Simulation summary

According to HSE06 on r²SCAN geometries, cleavage on the (311) plane of Si [Fd-3m] (cut between atomic planes 0.41 Å apart) (remark: not checked against measurements) has an ideal work of separation to form two surfaces relaxed with (1×1) periodicity of 3.65 J m-2. At the DFT-PBEsol level, the band of the Hf-Cl stretch of Cl bonded to Hf (2 modes per cell) at the reacting site after the step O-H* + HfCl4 → O-HfCl3* + HCl on hydroxylated (001) surface of monoclinic HfO₂ with 7.6 bridging OH groups per nm² (1.1 nm² surface cell) (remark: not checked against measurements; the product may have lower forms; rough, from few k-points) shows an integrated IR absorption intensity per cell, summed over both in-plane polarisations of 110 km/mol.